DFT results

Within r²SCAN+rVV10, hexagonal Al0.67Sc0.33N (layered, basal planes fixed flat) with 6.25% Be cation-site occupancy and a compensating N-site vacancy fraction of 2.08% (cell and ions relaxed to zero stress, single Al29Sc16Be3N47 SQS cell) is found to have a CN_eff(Al) of 4.5, an average bond length l_av of Al of 1.969 Å, a CN_eff(Sc) of 4.7, an average bond length l_av of Sc of 2.100 Å, a CN_eff(Be) of 2.9 and an average bond length l_av of Be of 1.772 Å.

Within r²SCAN+rVV10, tetragonal (P42/nmc) ZrO2 with Al on 6.25% of the cation sites and Ta on 6.25% of the cation sites (stress-free, one quasi-random Zr28Al2Ta2O64 cell) is found to have a CN_eff(Al) of 4.0, an average bond length l_av of Al of 1.812 Å, a CN_eff(Zr) of 6.3, an average bond length l_av of Zr of 2.134 Å, a CN_eff(Ta) of 6.0 and an average bond length l_av of Ta of 2.006 Å.

Within r²SCAN+rVV10, the 16-formula-unit anatase TiO2 cell containing 1 Al_Ti and 1 F_O (configuration: lowest-energy found, stress: none, space group: Pm) (remark: not checked against measurements) is found to have a CN_eff(Al) of 6, a largest aluminum shift from the ideal position of 0.03 Å, a largest oxygen shift from the ideal position of 0.10 Å and a largest fluorine shift from the ideal position of 0.15 Å.

tetragonal (P42/nmc) HfO2 with Al on 12.5% of the cation sites and compensating vacancies on 3.12% of the O sites, with the dopants clustered on neighbouring sites (Hf28Al4O62 supercell, cell shape and volume relaxed to zero stress) was studied in r²SCAN+rVV10 (remark: the tetragonal cell is distorted, and is tetragonal only on average), where its CN_eff(Al) equals 4.4, its average bond length l_av of Al equals 1.826 Å, its CN_eff(Hf) equals 6.4, its average bond length l_av of Hf equals 2.121 Å, its CN_eff(O) equals 3.1 and its average bond length l_av of O equals 2.075 Å.

Within r²SCAN+rVV10, Al0.67Sc0.33N in the NaCl (B1) structure containing 12.5% indium on the metal sites (cell and ions relaxed to zero stress, single Al26Sc16In6N48 SQS cell) is found to have a CN_eff(Al) of 5.7, an average bond length l_av of Al of 2.085 Å, a CN_eff(Sc) of 5.8, an average bond length l_av of Sc of 2.184 Å, a CN_eff(In) of 5.8 and an average bond length l_av of In of 2.224 Å.

Within r²SCAN+rVV10, planar-constrained hexagonal h-Al0.75Sc0.25N with 8.33% of the cations replaced by Ga (in-plane cell vectors of the wurtzite phase's (0001) plane scaled by -3% biaxial strain, one special quasi-random Al32Sc12Ga4N48 cell) is found to have a CN_eff(Al) of 3.1, an average bond length l_av of Al of 1.771 Å, a CN_eff(Ga) of 3.0, an average bond length l_av of Ga of 1.793 Å, a CN_eff(Sc) of 3.9 and an average bond length l_av of Sc of 1.981 Å.

Within r²SCAN+rVV10, wurtzite Al0.67Sc0.33N alloyed with Zn and Si at 4.17% and 4.17% of the cation sites, respectively (cell and ions relaxed to zero stress, single Al28Sc16Si2Zn2N48 SQS cell) is found to have a CN_eff(Al) of 3.9, an average bond length l_av of Al of 1.905 Å, a CN_eff(Sc) of 4.0, an average bond length l_av of Sc of 2.071 Å, a CN_eff(Si) of 3.9 and an average bond length l_av of Si of 1.785 Å.

(Mg, Ta) co-doped layered hexagonal AlN with 16.7% Mg and 8.33% Ta on the cation sites, layers held flat (in-plane cell vectors of the wurtzite phase's (0001) plane scaled by 0% biaxial strain, one special quasi-random Al36Mg8Ta4N48 cell) was studied in r²SCAN+rVV10, where its CN_eff(Al) equals 3.6, its average bond length l_av of Al equals 1.840 Å, its CN_eff(Mg) equals 4.1, its average bond length l_av of Mg equals 1.978 Å, its CN_eff(Ta) equals 4.1 and its average bond length l_av of Ta equals 1.944 Å.

Within r²SCAN+rVV10, vacancy-compensated Al-doped Hf0.5Zr0.5O2 in the antipolar Pbca structure, 18.8% Al on cation sites, 4.69% V_O on O sites (cell and ions relaxed to zero stress, single Hf13Zr13Al6O61 SQS cell) is found to have a CN_eff(Al) of 4.9, an average bond length l_av of Al of 1.877 Å, a CN_eff(Hf) of 6.4, an average bond length l_av of Hf of 2.117 Å, a CN_eff(Zr) of 6.5 and an average bond length l_av of Zr of 2.133 Å.

Within r²SCAN+rVV10, planar-constrained hexagonal h-AlN with 16.7% of the cations replaced by In (in-plane cell vectors of the wurtzite phase's (0001) plane scaled by +2% biaxial strain, one special quasi-random Al40In8N48 cell) is found to have a CN_eff(Al) of 3.6, an average bond length l_av of Al of 1.866 Å, a CN_eff(In) of 4.3, an average bond length l_av of In of 2.091 Å, a CN_eff(N) of 3.5 and an average bond length l_av of N of 1.887 Å.

Within r²SCAN+rVV10, Lu-substituted Al0.83Sc0.17N in the zinc blende structure, with a Lu cation site fraction of 4.17% (cell and ions relaxed to zero stress, single Al38Sc8Lu2N48 SQS cell) is found to have a CN_eff(Al) of 4.0, an average bond length l_av of Al of 1.906 Å, a CN_eff(Sc) of 4.0, an average bond length l_av of Sc of 2.064 Å, a CN_eff(Lu) of 4.0 and an average bond length l_av of Lu of 2.134 Å.

polar orthorhombic HfO2 (space group 29) with cation-site Al at 6.25% and compensating O vacancies on 1.56% of the O sublattice ((001) film, +1% biaxial strain, one Hf30Al2O63 SQS) was studied in r²SCAN+rVV10, where its CN_eff(Al) equals 4.9, its average bond length l_av of Al equals 1.899 Å, its CN_eff(Hf) equals 6.5, its average bond length l_av of Hf equals 2.128 Å, its CN_eff(O) equals 3.3 and its average bond length l_av of O equals 2.111 Å.

Within r²SCAN+rVV10, wurtzite-structure AlN with 16.7% of its cation sites occupied by Sc ((0001) film, -3% biaxial strain, one Al40Sc8N48 SQS) is found to have a CN_eff(Al) of 4.0, an average bond length l_av of Al of 1.873 Å, a CN_eff(Sc) of 4.0, an average bond length l_av of Sc of 2.036 Å, a CN_eff(N) of 3.9 and an average bond length l_av of N of 1.890 Å.

Within r²SCAN+rVV10, planar-constrained hexagonal h-Al0.75Sc0.25N with 8.33% of the cations replaced by Y (in-plane cell vectors of the wurtzite phase's (0001) plane scaled by +3% biaxial strain, one special quasi-random Al32Sc12Y4N48 cell) is found to have a CN_eff(Al) of 4.1, an average bond length l_av of Al of 1.935 Å, a CN_eff(Y) of 4.7, an average bond length l_av of Y of 2.198 Å, a CN_eff(Sc) of 4.6 and an average bond length l_av of Sc of 2.091 Å.

Within r²SCAN+rVV10, wurtzite Al0.67Sc0.33N with Si on 8.33% of the cation sites and C on 8.33% of the anion sites (stress-free, one quasi-random Al28Sc16Si4C4N44 cell) is found to have a CN_eff(Al) of 4.0, an average bond length l_av of Al of 1.911 Å, a CN_eff(Sc) of 4.0, an average bond length l_av of Sc of 2.089 Å, a CN_eff(Si) of 3.9 and an average bond length l_av of Si of 1.819 Å.

Within r²SCAN+rVV10, planar-constrained hexagonal h-Al0.83Sc0.17N with 12.5% of the cations replaced by La (cell and ions relaxed to zero stress, single Al34Sc8La6N48 SQS cell) is found to have a CN_eff(Al) of 4.3, an average bond length l_av of Al of 1.968 Å, a CN_eff(La) of 4.8, an average bond length l_av of La of 2.363 Å, a CN_eff(Sc) of 4.7 and an average bond length l_av of Sc of 2.119 Å.